r2SCAN+D3(BJ) run on ZrPtS₄ in P2/m finished: shortest distance from S to its first shell of neighbours = 2.417 Å, longest distance from S to its first shell of neighbours = 2.556 Å
r2SCAN+rVV10 run on CdSn₅S₆ in Pm finished: shortest distance from S to its first shell of neighbours = 2.559 Å, longest distance from S to its first shell of neighbours = 3.248 Å
DFT (PBE) run on Pb₆SSe₅ in C2/m finished: shortest distance from S to its first shell of neighbours = 3.036 Å, longest distance from S to its first shell of neighbours = 3.040 Å
DFT (PBEsol) run on ZrS₂ in P2₁/c finished: shortest distance from S to its first shell of neighbours = 2.474 Å, longest distance from S to its first shell of neighbours = 2.653 Å
PBE+D3(BJ) run on WSSe in Cm finished: shortest distance from S to its first shell of neighbours = 2.401 Å, longest distance from S to its first shell of neighbours = 2.420 Å
PBE+D3(BJ) run on SnPtS₄ in C2/m finished: shortest distance from S to its first shell of neighbours = 2.393 Å, longest distance from S to its first shell of neighbours = 2.573 Å
rev-vdW-DF2 run on PdSeS in P2₁/c finished: shortest distance from S to its first shell of neighbours = 2.131 Å, longest distance from S to its first shell of neighbours = 2.374 Å
DFT (PBE) run on FeZnSSe in Cm finished: shortest distance from S to its first shell of neighbours = 2.302 Å, longest distance from S to its first shell of neighbours = 2.365 Å